Computed values

Calculations on N_As at the As core of the perfect 60° dislocation in gallium monoarsenide [F-43m] (Burgers vector 1/2⟨110⟩, line along ⟨110⟩, glide plane (111), core structure: glide set, with a 5/7 ring and a single period, one defect per 16.0 Å of line) with HSE06 on r2SCAN geometries (remark: not checked against measurements) yield a most stable charge state at the dislocation core with the Fermi level at mid-gap of 0.00 e and an equilibrium charge state q in the bulk for E_F = E_VBM + E_g/2 of 0.00 e.
With HSE06 on r2SCAN geometries, we obtain for O replacing P at a full screw dislocation in indium monophosphide [F-43m] (Burgers vector 1/2⟨110⟩, line along ⟨110⟩, core structure: glide set, reconstructed with a double period, one defect per 16.7 Å of line) (remark: not checked against measurements) a most stable charge state at the dislocation core with the Fermi level at mid-gap of 1 e, an equilibrium charge state q in the bulk for E_F = E_VBM + E_g/2 of 1 e, a +1/-1 charge-state transition energy at the dislocation core, referenced to the bulk valence band edge of 0.91 eV and a (+1/0) transition level above the bulk valence band maximum for the defect in bulk material of 1.14 eV.